First-principles data

amorphous In-Zn oxide (In:Zn = 2:1), Zn atom (bonded to 4 O; 2.47 Å from the defect) at interstitial H (charge -1; as a hydroxyl; nearest metals Zn at 2.5 Å, Zn at 2.6 Å, Zn at 2.6 Å, In at 2.7 Å and In at 2.8 Å) by r2SCAN (remark: not checked against measurements; a learned potential made the glass; it may ionize in a larger cell; metals trap two of the electrons, and in HSE06 such forms are almost never as stable as charge +1; without the cell's charged background, about 0.2 eV higher per unit of positive charge; with the core hole its sign may differ) => Zn 1s BE shift (initial state only) vs. mean Zn BE of the defect-free film 0.41 eV, change in the atom's initial-state Zn 1s binding energy on introducing the defect -0.10 eV
amorphous multicomponent oxide with In, Ga and Zn cations in a mole ratio of 2:1:1, Zn atom (bonded to 4 O; 3.65 Å from the defect) at an O vacancy (charge 0; the missing O was bonded to 2 In, 1 Ga and 1 Zn; nearest metals Ga at 2.2 Å, Zn at 2.2 Å, In at 2.3 Å, In at 2.6 Å and In at 3.0 Å) by r2SCAN (remark: not checked against measurements; a learned potential made the glass; includes a lasting rearrangement of the glass; with the core hole its sign may differ) => Zn 1s BE shift (initial state only) vs. mean Zn BE of the defect-free film 0.84 eV, change in the atom's initial-state Zn 1s binding energy on introducing the defect 0.69 eV